DFT results

## SnIn2Cu6Rh3 in C2/m
optPBE-vdW results
heat of formation: -0.14 eV/atom

## Ti3TaAl4 in C2/m
BEEF-vdW results
heat of formation: -0.38 eV/atom

## RhF3 in R-3c
PET-MAD-S 1.6+D3(BJ) (machine-learned potential) results
heat of formation: -1.81 eV/atom
observed: formation enthalpy = -143.6 kcal/mol (298 K)

## LiNbO3-type SnZnO3
HSE06 results
heat of formation: -1.59 eV/atom

## Y2H2ClI3 in P3m1
SCAN results
remark: doubtful: it includes the strain energy of another functional's geometry
heat of formation: -1.63 eV/atom

## Au6ZrSc in P4/mmm
optB88-vdW results
remark: doubtful: it includes the strain energy of another functional's geometry
heat of formation: -0.39 eV/atom

## LaCa in P-3m1
WC results
remark: doubtful: it includes the strain energy of another functional's geometry
heat of formation: 0.06 eV/atom

## Zn3CdSeTe3 in Amm2
rev-vdW-DF2 results
remark: doubtful: it includes the strain energy of another functional's geometry
heat of formation: -0.42 eV/atom

## RhTa2Si2 in P4/mbm
WC results
remark: doubtful: it includes the strain energy of another functional's geometry
heat of formation: -0.64 eV/atom

## VNbHfN3 in P312
r²SCAN results
heat of formation: -1.27 eV/atom

## Au2ZnF8 in C2/m
r2SCAN+rVV10 results
heat of formation: -1.57 eV/atom

## Zr2Cu4SiGe3 in Amm2
MACE-MPA-0 (machine-learned potential) results
heat of formation: -0.36 eV/atom

## Zr3MoRu2Si3 in Amm2
optPBE-vdW results
heat of formation: -0.82 eV/atom

## AgHg2GaSe4 in I-42m
GGA-PBEsol results
heat of formation: -0.30 eV/atom

## LaKS2 in P6_3/mmc
BEEF-vdW results
heat of formation: -2.02 eV/atom

## CuAgHf in I4mm
AM05 results
heat of formation: -0.06 eV/atom